{"compound": "α-cristobalite SiO₂(101) slab bearing 4.9 single silanols (≡Si-OH) per square nanometer of surface", "system": "loss peak (mostly the O-H stretch of weakly hydrogen-bonded OH bonded to Si; the higher in wavenumber of 2 such) in the infrared difference spectrum (after less before, reacting groups only, field normal to the surface, 20 cm-1 line width) of the step O-H* + Hf(OMe)4 → O-Hf(OMe)3* + MeOH, cell covering 1.6 square nanometres", "method": "r2SCAN+rVV10", "remark": "such values missed their lab check in r2SCAN+rVV10; the product may have lower forms", "ω_harm [cm⁻¹]": 3773}